PBE0-D3(BJ) run on the gas-phase reaction InMe2(GeH3) → InMe2 + GeH3 finished: In-Ge bond length to the leaving ligand in the reactant = 2.611 Å, total Wiberg-Mayer bond order to the leaving ligand = 0.91, relaxed force constant (1/compliance constant) of the scissile bond = 112 N/m, atoms-in-molecules (AIM) charge on the leaving ligand in the reactant = -0.24 e, vertical bond dissociation energy, electronic energy only = 264 kJ mol⁻¹